Task: estimate the r2SCAN with a full core hole result for an O atom (neighbours Ga at 1.88 Å (which has 5 O), In at 2.16 Å (5 O), In at 2.20 Å (5 O), Ga at 2.20 Å (5 O); 1.39 Å from the defect) at an O vacancy (charge 0; the missing O was bonded to 2 In and 2 Ga; nearest metals In at 1.8 Å, Ga at 2.1 Å, Ga at 2.1 Å, In at 2.6 Å and Ga at 3.3 Å) in amorphous In-Ga-O with In:Ga = 1:2 (broadened by 1 eV, energy scale aligned to the experimental peak of ZnO) (remark: not checked against measurements; a learned potential made the glass).
Answer: peak cross-section of the O K-edge absorption (1st of 4 peaks) 1.23 Mb, peak cross-section of the O K-edge absorption (2nd of 4 peaks) 1.08 Mb, peak cross-section of the O K-edge absorption (3rd of 4 peaks) 0.60 Mb and peak cross-section of the O K-edge absorption (4th of 4 peaks) 0.46 Mb

Task: estimate the RPBE on r2SCAN geometries result for W diffusion via vacancies in zirconium monocarbide (Fm3̄m) (substitutional on the Zr site, paired with V_Zr) (remark: not checked against measurements).
Answer: solute-vacancy binding energy (positive if they attract) 0.73 eV

Task: estimate the r2SCAN+rVV10 result for the band of the antisymmetric C-H stretch of CH3 bonded to Al (2 modes per cell) at the reacting site after the step O-H* + AlMe3 → O-AlMe2* + CH4 on OH-covered monoclinic HfO₂(1̄11) (2.3 terminal OH nm⁻², 2.3 bridging OH nm⁻²) (1.3 nm² surface cell) (remark: such values missed their lab check in r2SCAN+rVV10; the product may have lower forms).
Answer: harmonic wavenumber of the band's lowest mode 3066 cm-1 and harmonic wavenumber of the band's highest mode 3074 cm-1

Q: What does harmonic transition-state theory on rev-vdW-DF2 give for Rh(Me-amd)(CO)₂* → Rh(CH₃NC(CH₃)NCH₂)(CO)₂* + H* over Rh(111) at 5.1 preadsorbed C₂H₅ per nm² (1.57 nm² cell, Me-amd: N,N'-dimethylacetamidinate) (remark: this method missed its lab check on clean surfaces' barriers; any barrier to entering the layer is left out; may be too fast, as any rise to the separated fragments isn't counted)?
A: The log10 of the reaction probability per collision from the gas (300 °C, if the layer doesn't block it) is -2.9.

Q: What does r2SCAN+rVV10 give for the etch step (*O)3Si(OH) + HF(g) + HF(g) → (*O)2SiF(OH) + *OH + HF(g) (HF breaking the Si-O back bond, with a second HF as the proton's relay) on α-quartz SiO2(10-10) with 7.6 vicinal silanols per nm² (1.31 nm² cell) (remark: this method missed its lab check on barriers)?
A: The activation barrier (from the adsorbed state) is 1.73 eV, the transition-state energy (relative to the separated reactants) is 0.55 eV and the reverse barrier (from an intermediate) is 0.28 eV.

Q: What does r2SCAN+rVV10 on rev-vdW-DF2 geometries give for an ordered monolayer of the alkyne C8H6 (R-C≡CH → RCC* + ½ H2, R = phenyl) on adsorbate-free Pt(111) surface (remark: not checked against measurements; a small difference, which magnifies errors; at one density or more, includes a rearrangement of the surface)?
A: The reaction energy per added molecule (on going from 4.28 to 5.00 per nm², negative if favourable) is -2.3 eV.

Q: What does LAK on r2SCAN geometries give for an O atom (bonded to 2 In and 1 Ga; 3.28 Å from the defect) at an O vacancy (charge +2; the missing O was bonded to 2 In, 1 Ga and 1 Zn; nearest metals In at 2.5 Å, Zn at 2.5 Å, In at 2.6 Å, Ga at 3.1 Å and Ga at 3.1 Å) in amorphous indium gallium zinc oxide with an atomic ratio of In:Ga:Zn = 3:2:1 (remark: such values missed their lab check; a learned potential made the glass)?
A: The quadrupole coupling C_Q of ¹⁷O is 4.06 MHz.

Task: estimate the HSE06-D3(BJ)//r2SCAN+rVV10 result for the etch step (*Si)2SiI2 + HI(g) → (*Si)SiI3 + *SiH (HI breaking the Si-Si back bond; once the site has reacted with 1 HI) on H-terminated Si(100)-(2×1) (one H per dimer atom) (cell area 1.18 nm²) (remark: r2SCAN+rVV10 missed its lab check on barriers).
Answer: activation barrier (from the adsorbed state) 1.33 eV, transition-state energy (relative to the separated reactants) 1.03 eV, reverse barrier 1.60 eV and overall barrier (largest rise from any state to a later one) 1.33 eV

Task: estimate the r2SCAN on HSE06 geometries result for the Zr vacancy complexed with W replacing Hf in hafnium zirconate (Pc) (polar orthorhombic phase, Hf and Zr in alternate (001) planes, charge -1, spin 1/2, about C1 symmetry, nucleus: Hf with 7 O at 2.01 to 2.29 Å, 2.12 Å from the atom with the most spin) (remark: this charge is never the stable one).
Answer: net spin on the atom (in its Voronoi cell) -0.010 electrons

Task: estimate the HISS result for Si_C near the 4H-SiC(11̄00)/SiO₂ interface (2.1 Å past interface 2 into 4H-SiC, position bonded to 4 silicon atoms) (remark: one site in one model; includes a wider rearrangement of the stack; its rebonding leaves an atom further out short of a bond; not converged with the cell's size; its depth differs with its charge; the same calculation in HSE06 missed its lab check).
Answer: transition level above valence band of 4H-SiC (+4/+2) 0.37 eV

Q: What does r2SCAN give for iodine trapped by the iridium vacancy in iridium dioxide (P4₂/mnm) (nearest neighbors of I: 6 O)?
A: The vibrational energy ħω of I in the fixed host (lowest of three modes) is 22 meV, the vibrational energy ħω of I in the fixed host (middle of three modes) is 26 meV and the vibrational energy ħω of I in the fixed host (highest of three modes) is 26 meV.

Task: estimate the B3LYP-D4/C-PCM result for the aqueous cleavage of the Si-H bond of SiH2(NH2)-H (a cluster model of hydrogen-rich nitride or polysilazane) by HF2⁻ (3 further explicit waters, etchant at 1 mol/L, associative path) (remark: this method missed its lab check; probably overstates the barrier, as another protonated group would leave first).
Answer: Gibbs energy rise at 25 °C (between the two points that set ωB97M-V's barrier) 86.5 kJ/mol